DFT results

CeAgSn (P63mc)
functional: SevenNet-l3i5 (machine-learned potential)
formation energy: -0.49 eV per atom